Simulation summary

Within GGA-PBEsol, Sn-doped polar orthorhombic ZrO₂ (Pca2₁) with Sn on 6.25% of cation sites (zero stress, single Zr₃₀Sn₂O₆₄ SQS, single domain, axis 1 ∥ long axis, axis 3 ∥ P (fluorite reference)) (remark: not checked against measurements) is found to have a piezoelectric constant e33 of -1.87 C/m2, a piezoelectric constant e31 of -2.19 C/m2, a piezoelectric constant e32 of -2.00 C/m2, a piezoelectric constant e15 of -0.34 C/m2 and a piezoelectric constant e24 of 0.67 C/m2.
An O atom (bonded to 1 In, 2 Ga and 1 Zn at 1.84 to 2.36 Å) in amorphous In-Ga-Zn oxide (In:Ga:Zn = 4:2:3) (defect-free, quenched sample 1) was studied in r2SCAN with semicore states (remark: such values missed their lab check; a learned potential made the glass; the sign means little, as η is near 1), where its electric quadrupole coupling constant C_Q of the O-17 nucleus equals 3.48 MHz.
A surface Si atom (bonded to 4 Ni and Si, and to Si of the adsorbate; 0.1 Å above the adsorbate-free surface's top heavy atom; one of 2 alike) beside reacted SiH3 (split into SiH2 (on Ni and Si) and H (on Si)) on bare Pnma-NiSi(010) (shortest cell edge along b) (surface concentration Γ = 0.89 nm⁻²) was studied in r2SCAN+rVV10 (remark: the thin slab distorts; the surface is metastable, as it has a lower form; other products may be lower), where its smallest bond length d(Si–Ni) equals 2.27 Å, its distance from Si to its farthest bonded Ni neighbor equals 2.45 Å, its r(Si-Si) equals 2.54 Å and its distance from Si to the bonded Si atom of the adsorbate equals 2.35 Å.
Within HSE, interstitial Sc in diamond cubic Si [Fd-3m] (charge 0, spin 3/2, about Td symmetry) (remark: the ground state is unsure; sensitive to the k-mesh) is found to have a sum of Sc atomic spin populations of 0.67 electrons and a sum of Si atomic spin populations of 2.33 electrons.